DFT results

W5Fe (space group P4/mmm) was studied in r2SCAN+SOC, where its near-Fermi-level density of states (DOS, window half-width ≈ 0.2 eV) equals 0.481 states/eV per atom, its largest single-site spin moment (m_max) equals 2.506 μ_B and its maximum on-site orbital magnetic moment (absolute value) equals 0.131 μ_B.
NiPtAl2 (space group P4/mmm) (ε_[001] = +1.6%, uniaxial) was studied in rVV10, where its average volume per atom equals 13.8 A^3/atom.